Q: What does r2SCAN ΔSCF on r2SCAN+rVV10 geometries give for a surface N atom (bonded to H and Si, and to Hf of the adsorbate; accepting an H bond from N; 0.1 Å above the adsorbate-free surface's top heavy atom) beside the adsorbed product of the step N-H* + Hf(OtBu)4 → N-Hf(OtBu)3* + tBuOH on β-Si$_{3}$N$_{4}$(0001) (6.0 NH$_{2}$/nm², 6.0 NH/nm²) (coverage 0.67 × 10¹⁴ cm⁻²) (remark: its lab check passed, but had no case like this; the product may have lower forms)?
A: The core-level N 1s binding energy (from the vacuum level of the adsorbate-free surface, calibrated to one measured line) is 400.46 eV, the core-level N 1s binding-energy shift (relative to the substrate's own line) is 0.04 eV, the initial-state part of the N 1s shift (relative to the substrate's own line) is -0.02 eV and the final-state (screening) part of the N 1s shift (relative to the substrate's own line) is 0.06 eV.

Q: What does PBEsol ΔSCF on r2SCAN+rVV10 geometries give for an N atom (in C8H19MoN2O; bonded to C and Mo) of the adsorbed product of the step O-Mo(NtBu)2(NMe2)* + H2O → O-Mo(NtBu)2(OH)* + HNMe2 (earlier: Mo(NtBu)2(NMe2)2 binds at O-H and loses NMe2 as HNMe2) on low-cristobalite SiO$_{2}$ (101) facet terminated by single silanols at 4.9/nm² (coverage 0.61 × 10¹⁴ cm⁻²) (remark: its lab check passed, but had no case like this; the product may have lower forms)?
A: The core-level N 1s binding energy (from the vacuum level of the adsorbate-free surface, calibrated to one measured line) is 403.62 eV.